Calculated properties

Within rev-vdW-DF2, the dissociation of adsorbed AlH3Cl into adsorbed AlH2Cl and H on Mo(110) (remark: this method missed its lab check; a bond is so stretched that an adsorbate may be little more than its pieces; the path may not begin at the reactant's pose; no saddle was found on the path) is found to have an E_a along the proposed path (from the adsorbed reactant) of 0.04 eV.